Relaxed structures from a DFT study of Al3Sc (Pm-3m); L12 structure, in shear on (001) along [100]

They can include metastable forms, forms that only their symmetry keeps from distorting, and reference structures, such as a clean host or a free molecule. Many lattices were held, and may come from another functional.

The crystal (Al3Sc), relaxed in r2SCAN with its shear strain held at 1.4% and its other strains free:
{"group": "P2/m", "cell": {"a": 4.083, "b": 4.082, "c": 4.084, "beta": 90.8}, "sites": [["Al", "1e", 0.5, 0.5, 0], ["Al", "1f", 0, 0.5, 0.5], ["Al", "1g", 0.5, 0, 0.5], ["Sc", "1a", 0, 0, 0]]}

The crystal (Al3Sc), relaxed in r2SCAN with its shear strain held at 3.5% and its other strains free:
{"group": "P2/m", "cell": {"a": 4.085, "b": 4.082, "c": 4.09, "beta": 92.0}, "sites": [["Al", "1e", 0.5, 0.5, 0], ["Al", "1f", 0, 0.5, 0.5], ["Al", "1g", 0.5, 0, 0.5], ["Sc", "1a", 0, 0, 0]]}

The crystal (Al3Sc), relaxed in r2SCAN with its shear strain held at 7% and its other strains free:
{"group": "P2/m", "cell": {"a": 4.093, "b": 4.074, "c": 4.113, "beta": 93.98}, "sites": [["Al", "1e", 0.5, 0.5, 0], ["Al", "1f", 0, 0.5, 0.5], ["Al", "1g", 0.5, 0, 0.5], ["Sc", "1a", 0, 0, 0]]}

The crystal (Al3Sc), relaxed in r2SCAN with its shear strain held at 10.5% and its other strains free:
{"group": "P2/m", "cell": {"a": 4.107, "b": 4.057, "c": 4.157, "beta": 95.92}, "sites": [["Al", "1e", 0.5, 0.5, 0], ["Al", "1f", 0, 0.5, 0.5], ["Al", "1g", 0.5, 0, 0.5], ["Sc", "1a", 0, 0, 0]]}

The crystal (Al3Sc), relaxed in r2SCAN with its shear strain held at 14% and its other strains free:
{"group": "P2/m", "cell": {"a": 4.133, "b": 4.02, "c": 4.227, "beta": 97.77}, "sites": [["Al", "1e", 0.5, 0.5, 0], ["Al", "1f", 0, 0.5, 0.5], ["Al", "1g", 0.5, 0, 0.5], ["Sc", "1a", 0, 0, 0]]}

The crystal (Al3Sc), relaxed in r2SCAN with its shear strain held at 17.5% and its other strains free:
{"group": "P2/m", "cell": {"a": 4.175, "b": 3.982, "c": 4.289, "beta": 99.59}, "sites": [["Al", "1e", 0.5, 0.5, 0], ["Al", "1f", 0, 0.5, 0.5], ["Al", "1g", 0.5, 0, 0.5], ["Sc", "1a", 0, 0, 0]]}

The crystal (Al3Sc), relaxed in r2SCAN with its shear strain held at 21% and its other strains free:
{"group": "P2/m", "cell": {"a": 4.216, "b": 3.945, "c": 4.358, "beta": 101.35}, "sites": [["Al", "1e", 0.5, 0.5, 0], ["Al", "1f", 0, 0.5, 0.5], ["Al", "1g", 0.5, 0, 0.5], ["Sc", "1a", 0, 0, 0]]}

The crystal (Al3Sc), relaxed in r2SCAN with its shear strain held at 24.5% and its other strains free:
{"group": "P2/m", "cell": {"a": 4.262, "b": 3.903, "c": 4.431, "beta": 103.05}, "sites": [["Al", "1e", 0.5, 0.5, 0], ["Al", "1f", 0, 0.5, 0.5], ["Al", "1g", 0.5, 0, 0.5], ["Sc", "1a", 0, 0, 0]]}

The crystal (Al3Sc), relaxed in r2SCAN with its shear strain held at 28% and its other strains free:
{"group": "P2/m", "cell": {"a": 4.312, "b": 3.853, "c": 4.512, "beta": 104.68}, "sites": [["Al", "1e", 0.5, 0.5, 0], ["Al", "1f", 0, 0.5, 0.5], ["Al", "1g", 0.5, 0, 0.5], ["Sc", "1a", 0, 0, 0]]}

The crystal (Al3Sc), relaxed in r2SCAN with its shear strain held at 29.75% and its other strains free:
{"group": "P2/m", "cell": {"a": 4.348, "b": 3.814, "c": 4.556, "beta": 105.46}, "sites": [["Al", "1e", 0.5, 0.5, 0], ["Al", "1f", 0, 0.5, 0.5], ["Al", "1g", 0.5, 0, 0.5], ["Sc", "1a", 0, 0, 0]]}

The crystal (Al3Sc), relaxed in PBEsol with its shear strain held at 1.4% and its other strains free:
{"group": "P2/m", "cell": {"a": 4.073, "b": 4.072, "c": 4.074, "beta": 90.8}, "sites": [["Al", "1e", 0.5, 0.5, 0], ["Al", "1f", 0, 0.5, 0.5], ["Al", "1g", 0.5, 0, 0.5], ["Sc", "1a", 0, 0, 0]]}

The crystal (Al3Sc), relaxed in PBEsol with its shear strain held at 3.5% and its other strains free:
{"group": "P2/m", "cell": {"a": 4.075, "b": 4.072, "c": 4.08, "beta": 92.0}, "sites": [["Al", "1e", 0.5, 0.5, 0], ["Al", "1f", 0, 0.5, 0.5], ["Al", "1g", 0.5, 0, 0.5], ["Sc", "1a", 0, 0, 0]]}

The crystal (Al3Sc), relaxed in PBEsol with its shear strain held at 7% and its other strains free:
{"group": "P2/m", "cell": {"a": 4.084, "b": 4.064, "c": 4.103, "beta": 93.98}, "sites": [["Al", "1e", 0.5, 0.5, 0], ["Al", "1f", 0, 0.5, 0.5], ["Al", "1g", 0.5, 0, 0.5], ["Sc", "1a", 0, 0, 0]]}

The crystal (Al3Sc), relaxed in PBEsol with its shear strain held at 10.5% and its other strains free:
{"group": "P2/m", "cell": {"a": 4.097, "b": 4.046, "c": 4.148, "beta": 95.92}, "sites": [["Al", "1e", 0.5, 0.5, 0], ["Al", "1f", 0, 0.5, 0.5], ["Al", "1g", 0.5, 0, 0.5], ["Sc", "1a", 0, 0, 0]]}

The crystal (Al3Sc), relaxed in PBEsol with its shear strain held at 14% and its other strains free:
{"group": "P2/m", "cell": {"a": 4.123, "b": 4.01, "c": 4.218, "beta": 97.77}, "sites": [["Al", "1e", 0.5, 0.5, 0], ["Al", "1f", 0, 0.5, 0.5], ["Al", "1g", 0.5, 0, 0.5], ["Sc", "1a", 0, 0, 0]]}

The crystal (Al3Sc), relaxed in PBEsol with its shear strain held at 17.5% and its other strains free:
{"group": "P2/m", "cell": {"a": 4.168, "b": 3.969, "c": 4.281, "beta": 99.58}, "sites": [["Al", "1e", 0.5, 0.5, 0], ["Al", "1f", 0, 0.5, 0.5], ["Al", "1g", 0.5, 0, 0.5], ["Sc", "1a", 0, 0, 0]]}

The crystal (Al3Sc), relaxed in PBEsol with its shear strain held at 21% and its other strains free:
{"group": "P2/m", "cell": {"a": 4.211, "b": 3.929, "c": 4.349, "beta": 101.34}, "sites": [["Al", "1e", 0.5, 0.5, 0], ["Al", "1f", 0, 0.5, 0.5], ["Al", "1g", 0.5, 0, 0.5], ["Sc", "1a", 0, 0, 0]]}

The crystal (Al3Sc), relaxed in PBEsol with its shear strain held at 24.5% and its other strains free:
{"group": "P2/m", "cell": {"a": 4.257, "b": 3.884, "c": 4.424, "beta": 103.03}, "sites": [["Al", "1e", 0.5, 0.5, 0], ["Al", "1f", 0, 0.5, 0.5], ["Al", "1g", 0.5, 0, 0.5], ["Sc", "1a", 0, 0, 0]]}

The crystal (Al3Sc), relaxed in PBEsol with its shear strain held at 28.88% and its other strains free:
{"group": "P2/m", "cell": {"a": 4.332, "b": 3.806, "c": 4.528, "beta": 105.06}, "sites": [["Al", "1e", 0.5, 0.5, 0], ["Al", "1f", 0, 0.5, 0.5], ["Al", "1g", 0.5, 0, 0.5], ["Sc", "1a", 0, 0, 0]]}

The crystal (Al3Sc), relaxed in PBEsol with its shear strain held at 28% and its other strains free:
{"group": "P2/m", "cell": {"a": 4.314, "b": 3.826, "c": 4.505, "beta": 104.66}, "sites": [["Al", "1e", 0.5, 0.5, 0], ["Al", "1f", 0, 0.5, 0.5], ["Al", "1g", 0.5, 0, 0.5], ["Sc", "1a", 0, 0, 0]]}

The crystal (Al3Sc), relaxed in RPBE with its shear strain held at 1.4% and its other strains free:
{"group": "P2/m", "cell": {"a": 4.136, "b": 4.135, "c": 4.137, "beta": 90.8}, "sites": [["Al", "1e", 0.5, 0.5, 0], ["Al", "1f", 0, 0.5, 0.5], ["Al", "1g", 0.5, 0, 0.5], ["Sc", "1a", 0, 0, 0]]}

The crystal (Al3Sc), relaxed in RPBE with its shear strain held at 3.5% and its other strains free:
{"group": "P2/m", "cell": {"a": 4.138, "b": 4.135, "c": 4.143, "beta": 92.0}, "sites": [["Al", "1e", 0.5, 0.5, 0], ["Al", "1f", 0, 0.5, 0.5], ["Al", "1g", 0.5, 0, 0.5], ["Sc", "1a", 0, 0, 0]]}

The crystal (Al3Sc), relaxed in RPBE with its shear strain held at 7% and its other strains free:
{"group": "P2/m", "cell": {"a": 4.147, "b": 4.128, "c": 4.167, "beta": 93.98}, "sites": [["Al", "1e", 0.5, 0.5, 0], ["Al", "1f", 0, 0.5, 0.5], ["Al", "1g", 0.5, 0, 0.5], ["Sc", "1a", 0, 0, 0]]}

The crystal (Al3Sc), relaxed in RPBE with its shear strain held at 10.5% and its other strains free:
{"group": "P2/m", "cell": {"a": 4.164, "b": 4.107, "c": 4.215, "beta": 95.91}, "sites": [["Al", "1e", 0.5, 0.5, 0], ["Al", "1f", 0, 0.5, 0.5], ["Al", "1g", 0.5, 0, 0.5], ["Sc", "1a", 0, 0, 0]]}

The crystal (Al3Sc), relaxed in RPBE with its shear strain held at 14% and its other strains free:
{"group": "P2/m", "cell": {"a": 4.195, "b": 4.07, "c": 4.281, "beta": 97.77}, "sites": [["Al", "1e", 0.5, 0.5, 0], ["Al", "1f", 0, 0.5, 0.5], ["Al", "1g", 0.5, 0, 0.5], ["Sc", "1a", 0, 0, 0]]}

The crystal (Al3Sc), relaxed in RPBE with its shear strain held at 17.5% and its other strains free:
{"group": "P2/m", "cell": {"a": 4.237, "b": 4.033, "c": 4.343, "beta": 99.59}, "sites": [["Al", "1e", 0.5, 0.5, 0], ["Al", "1f", 0, 0.5, 0.5], ["Al", "1g", 0.5, 0, 0.5], ["Sc", "1a", 0, 0, 0]]}

The crystal (Al3Sc), relaxed in RPBE with its shear strain held at 21% and its other strains free:
{"group": "P2/m", "cell": {"a": 4.279, "b": 3.995, "c": 4.412, "beta": 101.35}, "sites": [["Al", "1e", 0.5, 0.5, 0], ["Al", "1f", 0, 0.5, 0.5], ["Al", "1g", 0.5, 0, 0.5], ["Sc", "1a", 0, 0, 0]]}

The crystal (Al3Sc), relaxed in RPBE with its shear strain held at 24.5% and its other strains free:
{"group": "P2/m", "cell": {"a": 4.325, "b": 3.952, "c": 4.487, "beta": 103.05}, "sites": [["Al", "1e", 0.5, 0.5, 0], ["Al", "1f", 0, 0.5, 0.5], ["Al", "1g", 0.5, 0, 0.5], ["Sc", "1a", 0, 0, 0]]}

The crystal (Al3Sc), relaxed in RPBE with its shear strain held at 29.75% and its other strains free:
{"group": "P2/m", "cell": {"a": 4.414, "b": 3.858, "c": 4.614, "beta": 105.46}, "sites": [["Al", "1e", 0.5, 0.5, 0], ["Al", "1f", 0, 0.5, 0.5], ["Al", "1g", 0.5, 0, 0.5], ["Sc", "1a", 0, 0, 0]]}

The crystal (Al3Sc), relaxed in RPBE with its shear strain held at 28% and its other strains free:
{"group": "P2/m", "cell": {"a": 4.378, "b": 3.898, "c": 4.569, "beta": 104.68}, "sites": [["Al", "1e", 0.5, 0.5, 0], ["Al", "1f", 0, 0.5, 0.5], ["Al", "1g", 0.5, 0, 0.5], ["Sc", "1a", 0, 0, 0]]}
